When Rb3K2TlF6 (space group C2/m, #12) is calculated with DFT-r2SCAN, the gap slope with pressure is -18.7 meV/GPa, the calculated gap slope with log volume is 0.62 eV, the calculated least direct gap slope with log volume is 1.08 eV and the hydrostatic bulk modulus is 33.2 GPa.
When stibioclaudetite (SbAsO3) is calculated with r²SCAN+rVV10, the gap slope with pressure is -94.5 meV/GPa, the calculated gap slope with log volume is 2.30 eV, the calculated least direct gap slope with log volume is 2.31 eV and the hydrostatic bulk modulus is 24.3 GPa.
When Ca6Sn2O (space group Fm-3m) is calculated with DFT-r2SCAN, the gap slope with pressure is -17.7 meV/GPa, the calculated gap slope with log volume is 0.77 eV, the calculated least direct gap slope with log volume is 1.37 eV and the hydrostatic bulk modulus is 43.8 GPa.
We ran DFT-r2SCAN on Ho2ZnS4 (space group Pnma) (remark: 4f levels left out) and found that its gap slope with pressure is -24.0 meV/GPa, its calculated gap slope with log volume is 1.75 eV, its calculated least direct gap slope with log volume is 1.75 eV and its hydrostatic bulk modulus is 72.9 GPa.
We ran r²SCAN+rVV10 on Bi2Te7Cl8 (space group P-1, #2) and found that its gap slope with pressure is -8.1 meV/GPa, its calculated gap slope with log volume is 0.18 eV, its calculated least direct gap slope with log volume is 0.17 eV and its hydrostatic bulk modulus is 22.4 GPa.
We ran DFT-r2SCAN on SrAgVO4 (space group P21/m, #11) and found that its gap slope with pressure is 31.6 meV/GPa, its calculated gap slope with log volume is -1.06 eV, its calculated least direct gap slope with log volume is -1.06 eV and its hydrostatic bulk modulus is 33.4 GPa.
When BaCu2SiSe4 (space group P3221, #154) is calculated with DFT-r2SCAN, the gap slope with pressure is 79.8 meV/GPa, the calculated gap slope with log volume is -4.27 eV, the calculated least direct gap slope with log volume is -4.23 eV and the hydrostatic bulk modulus is 53.5 GPa.
When SrV4O10 (space group Cm, #8) is calculated with r²SCAN+U, the gap slope with pressure is -27.6 meV/GPa, the calculated gap slope with log volume is 2.50 eV, the calculated least direct gap slope with log volume is 0.98 eV, the log moment slope with log volume is 0.21 and the hydrostatic bulk modulus is 90.6 GPa.
When NaTbP2S6 (space group P-1, #2) is calculated with DFT-r2SCAN (remark: 4f levels left out), the gap slope with pressure is 3.3 meV/GPa, the calculated gap slope with log volume is -0.09 eV, the calculated least direct gap slope with log volume is -0.23 eV and the hydrostatic bulk modulus is 28.2 GPa.
We ran r²SCAN+U+rVV10 on CoMnO4 (space group C2/m) and found that its gap slope with pressure is -43.1 meV/GPa, its calculated gap slope with log volume is 1.84 eV, its calculated least direct gap slope with log volume is 1.76 eV, its log moment slope with log volume is 0.18 and its hydrostatic bulk modulus is 42.6 GPa.
We ran DFT-r2SCAN on SrSi7N10 (space group Pc, #7) and found that its gap slope with pressure is 30.4 meV/GPa, its calculated gap slope with log volume is -4.97 eV, its calculated least direct gap slope with log volume is -6.94 eV and its hydrostatic bulk modulus is 164 GPa.
When Cd2ZrF8·6H2O (space group C2/c, #15) is calculated with r²SCAN+rVV10, the gap slope with pressure is -1.3 meV/GPa, the calculated gap slope with log volume is 0.06 eV, the calculated least direct gap slope with log volume is -0.13 eV and the hydrostatic bulk modulus is 50.2 GPa.
When ZrVO4 (space group I41md, #109) is calculated with r²SCAN+U, the gap slope with pressure is -7.9 meV/GPa, the calculated gap slope with log volume is 1.70 eV, the calculated least direct gap slope with log volume is 1.46 eV, the log moment slope with log volume is 0.41 and the hydrostatic bulk modulus is 214 GPa.
When Na2S2O6·2H2O (space group Pnma, #62) is calculated with DFT-r2SCAN, the gap slope with pressure is 107 meV/GPa, the calculated gap slope with log volume is -2.80 eV, the calculated least direct gap slope with log volume is -3.12 eV and the hydrostatic bulk modulus is 26.2 GPa.
We ran r²SCAN+rVV10 on AgZn2GaTe4 (space group I-42m, #121) and found that its gap slope with pressure is 88.7 meV/GPa, its calculated gap slope with log volume is -4.53 eV, its calculated least direct gap slope with log volume is -4.53 eV and its hydrostatic bulk modulus is 51.1 GPa.
We ran DFT-r2SCAN on HfZrFe2Ir2Al2 (space group P-4m2, #115) and found that its gap slope with pressure is 5.2 meV/GPa, its calculated gap slope with log volume is -1.09 eV, its calculated least direct gap slope with log volume is -1.07 eV and its hydrostatic bulk modulus is 211 GPa.
We ran r²SCAN+rVV10 on C12H24Cl2CuN4O18Sr2 (space group P-1, #2) and found that its gap slope with pressure is 65.8 meV/GPa, its calculated gap slope with log volume is -1.37 eV, its calculated least direct gap slope with log volume is -1.32 eV and its hydrostatic bulk modulus is 20.9 GPa.
We ran DFT-r2SCAN on HfTiFe2Co2Al2 (space group P-4m2, #115) and found that its gap slope with pressure is 3.3 meV/GPa, its calculated gap slope with log volume is -0.66 eV, its calculated least direct gap slope with log volume is -0.67 eV and its hydrostatic bulk modulus is 199 GPa.
When CaFe4(PO4)4 (space group P1, #1) is calculated with r²SCAN+U, the gap slope with pressure is -58.5 meV/GPa, the calculated gap slope with log volume is 0.79 eV, the calculated least direct gap slope with log volume is 1.52 eV, the log moment slope with log volume is 0.03 and the hydrostatic bulk modulus is 13.4 GPa.
We ran DFT-r2SCAN on Co2CrS4 (space group Imma, #74) and found that its gap slope with pressure is -37.4 meV/GPa, its calculated gap slope with log volume is 3.69 eV, its calculated least direct gap slope with log volume is 3.46 eV, its log moment slope with log volume is 0.56 and its hydrostatic bulk modulus is 98.6 GPa.
We ran r²SCAN+rVV10 on LaInTe2 (space group R-3m) and found that its gap slope with pressure is -216 meV/GPa, its calculated gap slope with log volume is 6.55 eV, its calculated least direct gap slope with log volume is 3.95 eV and its hydrostatic bulk modulus is 30.3 GPa.
We ran r²SCAN+U on NiCr2Ti3(PO4)6 (space group P1, #1) and found that its gap slope with pressure is -49.2 meV/GPa, its calculated gap slope with log volume is 6.19 eV, its calculated least direct gap slope with log volume is 6.16 eV, its log moment slope with log volume is 0.04 and its hydrostatic bulk modulus is 126 GPa.
We ran r²SCAN+U on Mg2MnF6 (space group P-31m, #162) and found that its gap slope with pressure is -8.7 meV/GPa, its calculated gap slope with log volume is 0.81 eV, its calculated least direct gap slope with log volume is 0.81 eV, its log moment slope with log volume is 0.00 and its hydrostatic bulk modulus is 93.2 GPa.
When Ga3Cl7 (space group Pna21) is calculated with r²SCAN+rVV10, the gap slope with pressure is -69.5 meV/GPa, the calculated gap slope with log volume is 0.81 eV, the calculated least direct gap slope with log volume is 0.75 eV and the hydrostatic bulk modulus is 11.7 GPa.